First-principles data

[r²SCAN] AgIn2F7 [R-3m], -2.25% uniaxial strain along [0001]: E_strain = 2.747 meV/atom, applied uniaxial stress (σ > 0 for tension) = -2.648 GPa